Calculated properties

Task: estimate the revPBE result for a (111) film of Ag (about 12 Å thick, with Cu for the outermost Ag) (remark: doubtful).
Answer: work function 4.23 eV

Q: What does LDA give for a (001)-oriented surface of cubic MnSe (Fm$\bar{3}$m) (5.1 Å film)?
A: The work function is 4.63 eV.

Q: What does WC give for a film, in (11$\bar{2}$0) orientation, of BaSi$_2$ (about 10 Å thick, with Sc for the outermost Ba)?
A: The work function is 4.67 eV.

Task: estimate the r²SCAN result for a (11$\bar{2}$0)-oriented surface of trigonal W$_2$MoTaN$_4$ (P3m1) (5.8 Å film).
Answer: work function 4.10 eV

Q: What does PBEsol give for a (11$\bar{2}$0)-oriented surface of hexagonal TaMoC$_2$ (P$\bar{6}$m2) (7.4 Å film)?
A: The work function is 4.22 eV.

Task: estimate the PBEsol result for a (100)-oriented surface of orthorhombic VNbO$_4$ (Imm2) (7.9 Å film).
Answer: work function 4.11 eV

Task: estimate the vdW-DF-cx result for a film, in (001) orientation, of CaBi$_2$ (about 9 Å thick, with Sr for the outermost Ca).
Answer: work function 3.28 eV

Q: What does r²SCAN give for a (10$\bar{1}$0)-oriented surface of 2H-Au (10.1 Å film)?
A: The work function is 5.27 eV.
In the lab, Au (phase not stated) shows a work function of 5.2 eV (high vacuum, free of Hg or oil contamination).